Simulation summary

[LDA] orthorhombic arsenic, nanosheet, thickness of 4 layers (remark: doubtful: the k-mesh, or the interpolation on it, may be too coarse): vacuum work function = 4.5 eV [measured: As (R-3m): work function 3.75 eV (flagged relatively uncertain, photoemission)]
[PBE] CrSe (chromium(II) selenide) [P63/mmc, No. 194], (11-20) facet, 7.4 Å thin film (remark: not the ground state): vacuum work function = 4.1 eV
[LDA] TaWMoS6 [Cm, No. 8], nanosheet, 1 layer thick: vacuum work function = 6.1 eV
[PBEsol] ZrCuSiP [P4/nmm, No. 129], (100) facet, 7.1 Å thin film: vacuum work function = 4.7 eV
[revPBE] hcp metallic rhodium [P63/mmc, No. 194], (0001) facet, 11.0 Å thin film: vacuum work function = 4.9 eV [measured: Rh (Fm-3m): work function 4.72 eV (thermionic)]
[WC] Pd2BiSb [P-6m2, No. 187], (11-20) facet, 10.5 Å thin film: vacuum work function = 4.5 eV
[rVV10] NiAs-type vanadium phosphide, (10-10) facet, 8.0 Å thin film: vacuum work function = 4.9 eV
[PBE] Te (tellurium) [Pm-3m, No. 221], (001) facet, 12.8 Å thin film: vacuum work function = 4.7 eV [measured: Te (P3121): work function 4.8 eV (photoelectric)]